Simulation summary

With r²SCAN-D4/SMD//B3LYP-D4, we obtain for the SiF₃-OAs(OH)₂ + HF₂⁻ reaction in water (Si–O cleavage, cluster model of arsenic-doped oxide) (plus 3 explicit H2O, etchant conc. 1 M, proceeding associatively) (remark: this method missed its lab check) a Gibbs energy of the reactant complex relative to the separated reactants (25 °C) of 11.2 kJ/mol, a Gibbs energy of the first transition state relative to the separated reactants (Si-O forms and H transfer, 25 °C) of 12.5 kJ/mol, a Gibbs energy of the first intermediate relative to the separated reactants (adduct, 25 °C) of -2.1 kJ/mol, a Gibbs energy of the second transition state relative to the separated reactants (Si-F forms and H transfer, 25 °C) of 17.1 kJ/mol, a Gibbs energy of the second intermediate relative to the separated reactants (adduct, 25 °C) of -25.6 kJ/mol and a Gibbs energy of the third transition state relative to the separated reactants (Si-O breaks, 25 °C) of -6.2 kJ/mol.
With rev-vdW-DF2, we obtain for an adlayer of atomic Cl on Ni(111) (0.85 nm² cell) (remark: not checked against measurements) a mean formation energy per adsorbate (1.2 per nm², against Cl2(g)) of -2.24 eV, a mean formation energy per adsorbate (3.5 per nm², against Cl2(g)) of -2.23 eV, a mean formation energy per adsorbate (4.7 per nm², against Cl2(g)) of -2.23 eV, a mean formation energy per adsorbate (5.9 per nm², against Cl2(g)) of -2.16 eV, a mean formation energy per adsorbate (7.1 per nm², against Cl2(g)) of -2.09 eV and a mean formation energy per adsorbate (8.3 per nm², against Cl2(g)) of -2.01 eV.
With PBEsol ΔSCF on r²SCAN+rVV10 geometries, we obtain for a C atom (bonded to 3 H and C; one of 2 alike) of intact adsorbed acetylacetone (enol) on amorphous Al2O3 with 7.2 F per nm² (coverage 0.90 per nm²) (remark: not checked against measurements; one small patch, and a learned potential made the glass; the surface is metastable, as it has a lower form) a core-level C 1s binding-energy shift (relative to C bonded to 3 H and C in gaseous Hacac, 1.50 Å from its heavy neighbour) of 0.62 eV.
Calculations on a (001) superlattice of anatase TiO2 and SnO2 (3 and 1 cation planes in turn, stress-free, space group P-4m2, the ideal anatase cell's axes a ≤ b, single domain at 0 K and fixed strain) with r²SCAN+rVV10 with PBEsol's Born charges and ε∞ (remark: this method missed its lab check) yield a mean static permittivity of 45.7, a static permittivity normal to the layers of 18.2, a static permittivity along a of 59.4, a static permittivity along b of 59.4 and a static permittivity along c of 18.2.